Calculated properties

AuLa5Se4 (Immm); r²SCAN+rVV10; real relative permittivity (n² − k²) at 633 nm -1.7; ε2 at 633 nm 3.7
CuRhNiSr (R3m); r2SCAN meta-GGA; Ni quadrupolar coupling magnitude 26.5 MHz; maximum nickel nuclear quadrupole resonance (NQR) frequency 13.2 MHz; Vzz at the Rh nucleus -1.80 ×10²¹ V/m²; ηQ(Rh) 0.00; Vzz at the Cu nucleus 5.58 ×10²¹ V/m²; ηQ(Cu) 0.00
Ag2HgSiTe4 (I-42m); GW (G0W0 from HSE06); calculated lowest direct bandgap 0.88 eV; QP renormalization factor Z_VBM 0.76; quasiparticle weight at the conduction band minimum 0.78; calculated Eg^SOC 0.70 eV; calculated direct gap Eg,dir with spin-orbit coupling included 0.70 eV
BaCuAl (Pnma); r2SCAN meta-GGA; wavelength of the dip in reflectivity 410 nm; reflectance at the local minimum of the reflection spectrum 42 %